Simulation summary

clean (100) surface of TiN, Sn atom (bonded to 4 Cl) of intact adsorbed SnCl4, coverage = 0.86/nm2 / r2SCAN ΔSCF on r2SCAN+rVV10 geometries (remark: not checked against measurements) / shift in Sn 3d5/2 core ionisation energy (binding energy plus adsorbate-free surface work function) relative to tin attached to 4 Cl in SnCl₄ gas -5.28 eV / tin 3d5/2 chemical shift (initial-state part, relative to tin bonded to 4 Cl in SnCl₄ vapour, after adding the work function of the surface without adsorbates) -2.90 eV / final-state (FS) term of the Sn 3d5/2 CLS (ref. Sn bound to 4 Cl in SnCl₄ gas, adsorbate-free surface WF added) -2.38 eV
Si–O bond cleavage in Si(OSiH₃)F₂-OSiH₃ (a cluster model of SiO₂) by H₃PO₄ in aqueous solution, 1 explicit waters beyond the reactants, c(etchant) = 1 mol/L, associative / ωB97M-V/SMD//B3LYP-D4 (remark: this method missed its lab check) / electronic complexation energy (reactant complex minus separated reactants) -42.5 kJ/mol / electronic energy ΔE of the first TS (formation of the silicon-oxygen bond) with the isolated reactants as zero -30.7 kJ/mol / ΔE_el(separated reactants → intermediate adduct) -37.9 kJ/mol / ΔE(TS2, Si–O cleavage + H transfer) vs. separated reactants -3.1 kJ/mol / electronic energy of the post-reactive complex measured from the reactants at infinite separation -27.8 kJ/mol
lithium-doped Hf₀.₅Zr₀.₅O₂, antipolar orthorhombic phase (Pbca), 6.25% of cation sites doped, 4.69% of oxygen sites vacant as compensation, zero stress, one Hf₁₅Zr₁₅Li₂O₆₁ special quasirandom structure (SQS) / PBEsol (remark: not checked against measurements) / shortest edge length of the pseudo-cubic unit cell 4.993 Å / intermediate edge length of the pseudocubic cell 5.097 Å / longest cell edge in the pseudocubic setting 5.216 Å
amorphous Ga-Zn mixed oxide with a molar Ga-to-Zn ratio of 1:1, O atom (bonded to 2 Ga and 1 Zn; 3.09 Å from the defect) at interstitial H (charge -1; as H on metal; nearest metals Zn at 1.6 Å, Zn at 1.8 Å, Ga at 3.1 Å, Ga at 3.1 Å and Zn at 3.3 Å) / r²SCAN (remark: not checked against measurements; a learned potential made the glass; usually not the lowest form at this charge; without the cell's charged background, about 0.2 eV higher per unit of positive charge; with the core hole its sign may differ) / initial-state O 1s binding energy relative to the average for oxygen in the defect-free film -0.10 eV / initial-state O 1s core-level shift (CLS) from the same atom's binding energy in the pristine structure 0.01 eV
SrTiO₃ glass, reaction Ti-O + NH3 → Ti-NH2 + H-O of one molecule with one Ti-O bond, at one 1.92 Å bond picked as typical, with the attacked Ti bonded to 5 O, and the leaving O to 3 Ti and 2 Sr at angles of 84°, 92°, 102° and 114° to the bond / PBE0-D3(BJ) on r2SCAN+rVV10 geometries (remark: barely checked against measurements; a learned potential made the glass; other bonds change too; probably about 0.2 eV too low, to judge by coupled cluster on molecules; the search is unsure in glasses with a metal; includes the molecule's move from another atom, where it may react more easily; the attacked bond doesn't fully break) / activation energy relative to the molecule's lowest-energy state next to the bond 1.13 eV
transition state of the gas-phase protolysis Pt(CH3)2(cod) + CH3SH → Pt(CH3S)(CH3)(cod) + CH4, singlet path; cod: 1,5-cyclooctadiene / ωB97X-D3(BJ) / magnitude of the imaginary vibrational frequency 1285 cm⁻¹ / r(Pt–H) for the extra bond linking the two reactants 1.86 Å / order of the additional platinum-hydrogen bond between the two reacting species from Mayer analysis 0.18 / Hirshfeld charge of the first reactant fragment 0.14 e
amorphous In-Ga mixed oxide with a molar In-to-Ga ratio of 1:2, Ga atom (neighbours O at 1.85, 1.91, 1.99 and 2.07 Å; nearest metal Ga at 2.63 Å; 1.87 Å from the defect) with the most spin in its sphere at an O vacancy holding one H (charge 0; as H on metal; the missing O was bonded to 3 Ga; nearest metals Ga at 1.6 Å, Ga at 1.9 Å, Ga at 2.3 Å, In at 3.3 Å and In at 3.7 Å) / LAK on r2SCAN geometries (remark: not checked against measurements; a learned potential made the glass; it may ionize in a larger cell; the isotropic part lacks core polarization; this form is never the stable one in HSE06) / Fermi contact term of the ⁶⁹Ga nucleus 1858 MHz / principal value of A(⁶⁹Ga) with the smallest magnitude 1797 MHz / intermediate-magnitude principal value of the ⁶⁹Ga hyperfine tensor 1801 MHz / principal value of A(⁶⁹Ga) with the largest magnitude 1976 MHz
GaSb (F-43m) with Sn on 6.25% of the Ga sites (1.1×10²¹ cm⁻³), periodic array of neutral dopants, at the undoped r2SCAN+rVV10 lattice, no spin-orbit coupling / LAK on r2SCAN geometries (remark: not checked against measurements; the sampled k-points may miss some valleys) / E_F − E_C 0.531 eV
W–O bond cleavage in WO₂(OH)-OWO₂OH (a cluster model of WO₃) by HF in aqueous solution, 1 M etchant, 3 more waters treated explicitly, bond from the metal to the incoming group forms first / r2SCAN-D4/SMD//B3LYP-D4 (remark: this method missed its lab check; the change with temperature is unreliable; the metal has fewer neighbors than in many solids, so may react far more easily than its film; the metal may hold too few waters; ωB97M-V's barriers on metals are below measured ones; forms with a further bridge, which can be much lower, were left out) / log10 of the Eyring rate constant per bond (s⁻¹) at 80 °C and 1 M etchant 6.0
zincblende InP, complex formed by Cd on the In site and Si on the In site, charge 0, Cs symmetry, local vibrational mode: the highest of 8 found about its light atoms, mainly a stretch of P-Si / RPBE at r2SCAN's lattice (remark: further local modes may be missing) / harmonic frequency calculated in the 64-atom host supercell with one k-point 432 cm⁻¹
CoSn in P6/mmm, no. 191, 1/3[112̄0](0001) slip, interlayer distance across the slip plane: 2.10 Å / LDA on r2SCAN geometries (remark: not checked against measurements) / unstable stacking fault energy γ_usf with relaxation only normal to the slip plane 1350 mJ/m²
SiO₂ in P4₂/mnm, no. 136, rutile-type, [100] uniaxial tension, all other stress components relaxed / RPBE (remark: past the first instability in r2SCAN) / true tensile stress at 12.5% strain 23.4 GPa / true tensile stress at 15% strain 24.5 GPa / true tensile stress at 17.5% strain 24.8 GPa / true tensile stress at 20% strain 24.2 GPa
MoCl5 adsorbed on GaN(0001), with NH2 on three in four of the top Ga atoms and NH3 on the rest, coverage 0.95 per nm², intact / HSE06-D3//r2SCAN+rVV10 (remark: not checked against measurements; the gap nearly closes, so it's sensitive to the cell and method; the slab has an unscreened polarization field) / energy of adsorption, negative when adsorption is favorable -0.66 eV
Mo₃Si in Pm3̄n, no. 223, migration of the Br interstitial, Br₂ pressure of 1 bar, dilute limit assumed, compound phases excluded / PBEsol + harmonic transition-state theory on rescaled r2SCAN geometries and vibrations (remark: not checked against measurements; the small cell strains the interstitial, raising its energy; the small cell strains the saddle, raising its energy) / log10 permeability in atoms/(m·s) at 100 °C -112.6 / log10 permeability in atoms/(m·s) at 400 °C -54.8 / log10 permeability in atoms/(m·s) at 800 °C -28.0
gas-phase reaction Mn(CF3)(CO)5 → Mn(CF3)(CO)4 + CO / PBE0-D3(BJ) (remark: this method missed its lab check) / molar reaction entropy Δ_rS_m at 298 K and 1 bar 161 J/(mol K)
a-InGaZnO (In:Ga:Zn = 4:1:1), O atom (of a hydroxyl; neighbours Zn at 2.07 Å (which has 5 O), In at 2.25 Å (6 O), In at 2.31 Å (6 O); H at 0.969 Å; 0.97 Å from the defect) at interstitial H (charge -1; as a hydroxyl; nearest metals Zn at 2.4 Å, In at 2.5 Å, Zn at 2.7 Å, In at 2.8 Å and In at 3.0 Å) / r2SCAN ΔSCF (remark: a learned potential made the glass; it may ionize in a larger cell; metals trap two of the electrons, and in HSE06 such forms are almost never as stable as charge +1; without the cell's charged background, about 0.2 eV higher per unit of positive charge) / ΔBE(O 1s) relative to the O mean in the defect-free film 1.21 eV
monoclinic HfO₂, complex formed by Si on the Hf site and an interstitial Cu atom, q = -1 / r²SCAN / QTAIM charge of a single O atom 4.0 Å away from the defect centre -1.29 e / average partial charge from Bader analysis of 2 hafnium atoms 4.1 Å away from the defect center 2.65 e / QTAIM charge of a single O atom 4.6 Å away from the defect centre -1.35 e
Ge(111), with one H on each top Ge atom, reaction Ge-H* + WF6 → Ge-WF5* + HF (ligand exchange on a hydrogen-ended surface), 1.25 nm² cell / transition-state theory on HSE06-D3(BJ)//r2SCAN+rVV10 with a ωB97M-V cluster correction (remark: not checked against measurements) / lg(r/s⁻¹) per free surface site, gas → TS, 1 Torr, 100 °C -19.7 / lg(r/s⁻¹) per free surface site, gas → TS, 1 Torr, 200 °C -15.2 / lg(r/s⁻¹) per free surface site, gas → TS, 1 Torr, 300 °C -12.2 / lg(r/s⁻¹) per free surface site, gas → TS, 1 Torr, 400 °C -10.1
the reaction N2O* → NO* + N* on Rh(111) precovered with 3.0 CH2CHCH2 per nm², 1.01 nm² cell / harmonic transition-state theory on rev-vdW-DF2 (remark: this method missed its lab check on clean surfaces' barriers) / log₁₀ of the forward rate constant k_f (s⁻¹) at 200 °C 10.3 / log₁₀ of the forward rate constant k_f (s⁻¹) at 300 °C 10.7 / log₁₀ of the forward rate constant k_f (s⁻¹) at 400 °C 10.9 / log10 of the reverse rate coefficient in s⁻¹ per surface site at 300 °C, for unit coverages of the reacting species -4.6 / log10 of the probability of reaction per impinging gas molecule at 300 °C, provided the layer does not block it -0.1
hydroxylated α-Al2O3(0001), with 15.3 bridging OH per nm², band of the C-H stretch of CH bonded to two C and Ru (the lower in wavenumber of 2 such; 3 modes per cell) at the reacting site after the step Ru(chd)(CO)3 → Ru(chd)(CO)2* + CO (chd = 1,3-cyclohexadiene), 1.4 nm² cell / rev-vdW-DF2 (remark: the product may have lower forms) / bond length averaged over the stretching bonds 1.097 Å
Ir(111) (clean surface), surface Ir atom (bonded to 9 Ir, and to W of the adsorbate; 0.2 Å above the adsorbate-free surface's top heavy atom; one of 2 alike) beside the adsorbed product of the step WCl4* → WCl3* + Cl* (earlier: WCl5 dissociates at its bond to Cl), coverage = 0.98/nm2 / RPBE ΔSCF on r2SCAN+rVV10 geometries (remark: its lab check passed, but had no case like this; the product may have lower forms) / Ir 4f7/2 BE (vs. E_F, one-point calibration to experiment) 60.66 eV / E_B(Ir 4f7/2) − E_B(substrate Ir 4f7/2) -0.14 eV
β-Ga2O3 in C2/m, Re on Ga's site, on the Ga site with 6 O neighbours at a mean 2.00 Å, net spin 2 μB at charge +2 and 3 μB at charge +1 / HSE06 / ΔQ in the one-dimensional configuration coordinate diagram (+2/+1) 1.64 amu^½ Å / maximum atomic displacement between charge states +2 and +1 0.10 Å
aqueous conversion of [Sn(H2PO4)2(OH)2(H2O)2] (octahedral, singlet, ligand bound by 2 phosphoryl O, protonated at phosphoryl O ×4) to [Sn(H2PO4)(H3PO4)(OH)3(H2O)] (octahedral, singlet, ligand bound by 2 phosphoryl O, protonated at phosphoryl O ×5), balanced by liquid water; ligand, in any protonation state: phosphate / ωB97M-V/SMD//B3LYP-D4 with 12 explicit outer waters and a learned potential's vibrations (remark: not checked against measurements; unsure by about 10 kJ/mol) / ΔG° at 25 °C 10.0 kJ/mol
monoclinic ZrO2 in P21/c, Cl on O's site next to Y on Zr's site, charge 0, on the O site with 3 Zr at 2.05 to 2.16 Å, atom: Zr with 6 O at 2.05 to 2.28 Å and 1 Cl at 2.44 Å, 2.4 Å from the defect / r²SCAN / ground-state q_Bader(Zr) 2.60 e / Δq_Bader(Zr) relative to the pristine bulk -0.06 e
uncoated rutile-phase SnO₂(110), ordered monolayer of the thiol C11H22S (R-SH → RS* + H*, R = undec-10-enyl, H* on a surface anion) / optB88-vdW on rev-vdW-DF2 geometries (remark: this kind of calculation missed its lab check; sensitive to the slab's thickness) / grafting density σ with minimum energy per molecule (σ = 2.33, 3.11 or 4.66) 2.33 molecules/nm²
P-4m2 InAlP₂ with 6.8×10²⁰ Be atoms/cm³ occupying 6.25% of the Al positions, long-range-ordered alloy, regularly spaced neutral dopants, constrained to the pristine r2SCAN cell, no SO coupling / TASK on r2SCAN geometries (remark: not checked against measurements) / energy shift of the top of the valence band on doping, with the cores of the host atoms lined up 0.086 eV / Bloch character retained by the valence band edge 99 % / percentage contribution of beryllium to the valence band maximum (VBM) 0.4 % / ΔE_CBM (doped minus undoped, host cores aligned) 0.073 eV / unfolded spectral weight of the conduction band minimum 100 % / Be share of the CB edge 0.4 %
InGaZnO₄ in P2/m, no. 10, complex formed by Al on the Ga site and a vacant Zn site, ordered cations, spin moment of 1 μB in the -1 charge state and 0 μB in the -2 charge state / r²SCAN (remark: one charge is never the lowest (negative U); such barriers missed their lab check, and real ones can be far lower) / classical barrier for electron capture at charge state -1 (configuration-coordinate diagram) 0.42 eV
a-InGaZnO (In:Ga:Zn = 10:1:1), O atom (bonded to 2 In and 1 Ga at 1.80 to 2.12 Å), melt-quench model no. 6, without defects / r²SCAN (remark: such values missed their lab check; a learned potential made the glass) / NQCC C_Q for ¹⁷O 4.86 MHz / quadrupolar asymmetry parameter η_Q 0.67
ZrSiO4 in I41/amd, F on O's site next to interstitial H, charge +1, spin 1/2, about C1 symmetry, nucleus: Zr with 7 O at 2.12 to 2.49 Å and 1 F at 2.35 Å, with the most spin / HSE06 (remark: hardly checked against measurements for such a metal; this charge is never the stable one; the orbital term is left out, and may be large; the isotropic part lacks core polarization) / b(⁹¹Zr) (axial hf coupling, A∥ = a + 2b) 27.4 MHz
Al₃Sc in Pm3̄m, no. 221, Ti randomly substituted for Sc, 12.0 defects per 100 lattice sites, i.e. 48% of the Sc sublattice / r2SCAN on PBEsol geometries / density of states at the Fermi level 0.34 states/(eV atom)
MgO in Fm-3m, Tc on Mg's site, charge 0, spin 1/2, about D4h symmetry, nucleus: O with 6 Mg at 2.09 to 2.10 Å, 4.7 Å from the atom with the most spin, mean of 8 alike / r2SCAN on HSE06 geometries (remark: in a test radical the isotropic part was over 25% off the all-electron value) / isotropic ¹⁷O hyperfine constant A_iso -0.71 MHz / anisotropic part b of the ¹⁷O hyperfine interaction (A∥ = a_iso + 2b) -0.24 MHz
wurtzite AlN in P63mc, Pb on Al's site, charge -1 / r2SCAN + T-matrix (remark: not checked against measurements; the defect's scattering is probably a little low; a charged defect's resonance can depend on the cell's size) / frequency of the lowest phonon-scattering resonance, sharp or broad, determined from scattering phase shifts 2.2 THz